DFT results

Cu6S3SeTe2 [P3m1] by DFT (PBE) → V/N 20.5 A^3/atom
In7AlN3Sb5 [P3m1] by PET-OMat-S (machine-learned potential) → formation energy 0.20 eV/atom
Al3O6Y [C2/m] by DFT (PBEsol) (remark: doubtful) → orientationally averaged effective hole mass (harmonic average) 1.797 mₑ
CaO4Sn3, two-dimensional crystal by DFT (PBE) (remark: doubtful) → electron affinity (EA) 3.25 eV
ScTaCl8 [P2] by DFT (PBE) (remark: doubtful: it includes the strain energy of another functional's geometry) → formation energy -1.70 eV/atom
BNS2Ti4 [P-3m1] by DFT (PBE) (remark: doubtful) → electronic density of states near the Fermi level (within about 0.2 eV) 0.198 states/eV per atom
MgZnSe2 [Cm] by DFT (PBE) → V/N 25.7 A^3/atom
Si2W [Fm-3m] by WC → electronic density of states near the Fermi level (within about 0.2 eV) 0.734 states/eV per atom, mean carrier speed at the Fermi energy 4.985 10⁵ m/s
CoFe7 [P2/m] by MEAM (force field) → lowest zone-center optical phonon frequency (negative if imaginary) 82.14 cm⁻¹
Cd7HgSe8 [Cm] by HSE06@PBE → calculated minimum direct band gap 1.224 eV
Al2S3 [R-3c] by DFT (LDA) → electron effective mass 0.44 mₑ
ReSe4Sn [P-3m1] by DFT (PBE) → electronic density of states near the Fermi level (within about 0.4 eV) 0.505 states/eV per atom
O4SiSn [Cmmm], +2.25% shear strain between [001] and [010] by DFT (r2SCAN) → electron effective mass 0.30 mₑ
beta-quartz GeO2 [P6222] by MACE-MPA-0 (machine-learned potential) → formation energy -1.74 eV/atom; vs lab value: GeO2 (phase not stated): formation enthalpy -551 kJ/mol (298 K)
CdO, two-dimensional crystal by DFT (PBEsol) → WF 4.47 eV
Li3Ni2O6Sb [C2/c], +1.5% biaxial strain in the (100) plane, other dimensions held by PET-OMat-S (machine-learned potential) → strain energy 4.130 meV/atom, average in-plane stress (σ_xx + σ_yy)/2 (tensile > 0) 4.320 GPa